First-principles data

| crystal | symmetry | case | functional | remark | result |
|---|---|---|---|---|---|
| rhombohedral C8H2Mn2O6(02-21) | R-3, No. 148 | terminated by a half-occupied layer of O over O, a half-occupied layer of O, C, H, Mn, HO, Mn, HC, O, C, C2O2, 2 C, MnC, C, O, CO, 2 C, 2 C, CO, O, C, MnC, 2 C, C2O2, C, O, HC, Mn, HO, Mn, H, C, 2 O, O, O, 2 O and C, from the bulk band edges | hybrid DFT (HSE06) | - | ionization potential (IP) 6.5 eV |
| monoclinic La2GaN3(0 0 1) | C2/c, No. 15 | terminated by N over La, from the bulk band edges | hybrid DFT (HSE06) | - | ionization potential (IP) 4.6 eV |
| quartz (SiO2) | P3_221, No. 154 | defect pair of Mg incorporated on the Si sublattice and a vacant O site (Mg_Si–Va_O) | hybrid DFT (HSE06) | the host may rearrange around Mg_Si–v_O(+2); a lower state of Mg_Si–v_O(+2) may be missing; Mg_Si–v_O(+2) may not be converged | (1+/2+) level relative to the valence band maximum 0.82 eV; (1+/2+) level's depth below the conduction band minimum 6.96 eV |
| orthorhombic CuScHfS4 | Imma, No. 74 | Zr incorporated on the Sc sublattice (Zr_Sc) | r2SCAN with HSE06 band edges | further charges may be stable; Its formation energy is below zero at every Fermi level, so either the crystal takes up this defect in bulk, or a competing phase that would limit it isn't listed | (0/1+) level relative to the valence band maximum 0.89 eV; (0/1+) level's depth below the conduction band minimum 0.01 eV |